DFT results

Compound & Symmetry & Case & Method & Result & measured \\
\hline
VN (vanadium nitride) & I4$_{1}$md, #109 & - & r2SCAN+rVV10 & formation enthalpy -1.41 eV/atom & VN (Fm-3m): formation enthalpy -52 kcal/mol, or -1.13 eV/atom (298 K) \\
TiTaNbRh & F-43m & (110) surface, 8.9 Å film & PBEsol+DMFT & highest long-lived on-site d-electron moment in the paramagnetic (PM) phase 0.322 μB; largest instantaneous d-shell magnetic moment 1.813 μB; quasiparticle mass enhancement factor m*/m$_{b}$ 1.141 & - \\